Crystal & Method & Remark & Result \\
\hline
InAs/Al$_{0.875}$Ga$_{0.125}$Sb, pseudomorphic on Al$_{0.875}$Ga$_{0.125}$Sb(001) & HSE06+SOC & - & ΔE$_{c}$ (Al$_{0.875}$Ga$_{0.125}$Sb relative to InAs) 1.439 eV; ΔE$_{v}$ (InAs relative to Al$_{0.875}$Ga$_{0.125}$Sb) -0.157 eV; calculated band gap E$_{g}$ of InAs 0.187 eV; calculated band gap E$_{g}$ of Al$_{0.875}$Ga$_{0.125}$Sb 1.470 eV \\
crystalline Al–Al$_{2}$O$_{3}$ interface, with 2 interfacial O atoms per nm² & DFT (r2SCAN) & a learned potential made the glass; this method failed its lab check & effective gate work function φ$_{m}$,eff 3.442 eV \\
ZrO$_{1.45}$N$_{0.36}$/GaN heterojunction & r2SCAN with hybrid band edges & a learned potential made the glass & ΔE$_{v}$ (GaN relative to ZrO1.45N0.36) 0.199 eV \\
film of ZrGe$_{2}$(010) on TiW(110) [bcc (110)] & r2SCAN+rVV10 & - & ideal work of separation 4.06 J/m²; shortest interatomic distance across the interface 2.52 Å; contact potential difference 0.66 eV \\